DFT results

Task: estimate the PET-MAD-S 1.6+D3(BJ) (machine-learned potential) result for monoclinic AsS3Sc [P21/m].
Answer: bulk modulus B0 34 GPa

Q: What does r2SCAN+SOC give for neutral strontium on the yttrium site (Sr_Y) (site 3 of 3) in tetragonal In4SrY3 [P4/mmm] (32-atom cell, from the pure elements)?
A: The formation enthalpy is 0.5 eV.